First-principles data

Sr2PdIn2, (001) film, about 11 Å thick (on the ordered crystal's own axes) by PBEsol -> density of states within about 0.2 eV of the Fermi energy 0.760 states/eV per atom
Co₂InNb₂ in P4/mbm by MACE-MPA-0 (machine-learned potential) -> mean atomic volume 15.4 A^3/atom
CoGe₂Ti₂ in P4/mbm, (100) slab, 6.1 Å slab by r2SCAN+rVV10 -> work function φ 4.22 eV
Hf2GaC in Cmcm by r2SCAN -> a-axis lattice constant 3.275 Å, unit-cell edge length b 5.671 Å, lattice parameter c 13.91 Å, D_calc 11.28 g cm⁻³, average nearest-neighbor distance 2.428 Å, average nearest-neighbor distance around Ga (CN = 12) 3.101 Å
As₅In₈N₃ in I4̄m2, substitutional sulfur impurity at the arsenic site (site 2 of 2), substitution level 1/10 by PBEsol -> density of states within about 0.4 eV of the Fermi energy 0.114 states/eV per atom
Al₅RhZr in P4/mmm by PBEsol -> density of states within about 0.4 eV of the Fermi energy 0.322 states/eV per atom
CuC₄N₂H₄Cl₂, neutral carbon-on-nitrogen antisite in a sheet, 26-atom cell, chemical potentials of the pure elements by r2SCAN+rVV10 -> energy of formation 1.06 eV
WC-type MoN, substitutional scandium impurity at the molybdenum site, 25% Sc substitution by LDA -> density of states within about 0.4 eV of the Fermi energy 0.296 states/eV per atom
ScGeO in P4/nmm, (100) surface, 9.2 Å film by mBEEF -> density of states within about 0.2 eV of the Fermi energy 0.151 states/eV per atom
Mn2Cr3AlSe8 in R-3m, As substituting for Se (next to 3 Cr and 1 Mn), 1 in 16 by PBEsol -> theoretical HOMO-LUMO energy gap ΔEHL 0.000 eV
In2GaBP4 in Pm by LDA -> theoretical maximum gap around the Fermi energy 0.249 eV, theoretical HOMO-LUMO energy gap ΔEHL 0.249 eV
ordered Hf₀.₅Zr₀.₅TaSi in I4mm by rev-vdW-DF2 (remark: doubtful: it includes the strain energy of another functional's geometry) -> formation energy per atom -0.68 eV per atom
AlNi₂Ti₂ in P4/mbm by EAM (force field) (remark: without LO-TO splitting) -> highest Γ-point phonon frequency 320 cm⁻¹
ordered Sn₀.₁₂₅Ge₀.₂₅Si₀.₆₂₅ in P4̄2m by r2SCAN -> mean atomic volume 22.4 A^3/atom
ferroelectric LiNbO₃ in R3c, substitutional palladium impurity at the lithium site, substitution level 1/14 by PBEsol -> ΔE_sub 5.35 eV
Co₆FeNi₂, (001)-oriented film, approximately 10 Å thick, indexed in the unit cell of the ordered structure by PBEsol -> density of states within about 0.2 eV of the Fermi energy 1.193 states/eV per atom, spin polarization P close to the Fermi level -68.92 %, maximum site-projected spin moment 2.436 Bohr magnetons
ordered CsFe₂Sb₀.₅P₁.₅ in Amm2 by PBEsol -> density of states within about 0.4 eV of the Fermi energy 0.987 states/eV per atom
Nb2C in P-3m1, (10-10) surface, 10.8 Å film by r2SCAN -> density of states within about 0.2 eV of the Fermi energy 0.568 states/eV per atom
Cu₂InMg in P6₃/mmc by LDA -> density of states within about 0.4 eV of the Fermi energy 0.283 states/eV per atom
TiCr2 in Fd-3m, Li substituting for Ti, 1 in 8 by mBEEF -> ΔE_sub 2.73 eV
CdBr2 in P63mc, sheet, 4 layers by r2SCAN+D3(BJ) -> E_vac − E_CBM 3.97 eV
TiVCrMn in P4mm, (110) surface, 10.2 Å film by PBEsol -> surface energy γ 2.96 J m⁻²
Cu₂Ti in P6/mmm, (101̄0) slab, 10.9 Å slab by r2SCAN+D3(BJ)-ATM -> density of states within about 0.2 eV of the Fermi energy 0.746 states/eV per atom
Al₇Rh₂Ru₅ in P2/m, substitutional copper impurity at the ruthenium site (site 2 of 3), substitution level 1/10 by r2SCAN -> density of states within about 0.4 eV of the Fermi energy 0.476 states/eV per atom